DFT results

## CaY$_2$AlO$_5$Cl (#129)
r2SCAN+rVV10, with faces that a learned potential relaxed and DFT didn't results
formation energy of a 5 nm particle, from slabs that a learned potential relaxed and DFT didn't: -3.428 eV per atom